DFT results

| Crystal | Symmetry | Method | Result |
|---|---|---|---|
| CaTiSb(PO$_4$)$_3$ | R3c | r²SCAN shifted to the HSE06 gap | long-wavelength index of refraction 1.79; electronic dielectric constant 3.21; index of refraction n for 589 nm light 1.84; zero-frequency electronic birefringence Δn(0) 0.011; birefringence Δn at 589 nm 0.010; V-number 25 |
| NiCo3Cr8S16 | R3m | r2SCAN | incompressibility 91 GPa |
| Ca$_3$Ga$_3$N$_5$ | P$\bar{1}$ | r2SCAN | shortest Ga–N distance 1.90 angstrom; shortest Ca–N distance 2.33 angstrom |
| HfVB$_3$ | Cmcm | r2SCAN | V/N 9.6 Å^3/atom |